Computed values

## a-Ge$_{18}$Si$_{14}$Te$_{55.8}$Se$_{12.2}$ (at.%)
r2SCAN+D3 results
remark: a learned potential made the glass
formation energy: -0.0291 eV/atom